Calculated properties

Calculations on Pb on Ga's site in wurtzite GaN (P63mc) (charge 0, spin 1/2, about C3v symmetry, nucleus: Pb with 4 N at 2.23 to 2.25 Å, part of the defect, 2.25 Å from the atom with the most spin) with HSE06 (remark: the isotropic part lacks core polarization) yield an isotropic ²⁰⁷Pb hyperfine coupling a of 25158 MHz and an axial ²⁰⁷Pb hyperfine coupling b (A∥ = a + 2b) of -3.29 MHz.